First-principles data

Crystal; Symmetry; Theory; Largest atomic moment [μB]; Magnetisation [T]; Size of the spin polarisation at Fermi level [%]; Lead of parallel spins over the best other order [meV per magnetic atom]
triclinic zinc iron oxide ZnFe5O9; No. 2; r²SCAN+U; 3.89; 0.31; 100; -179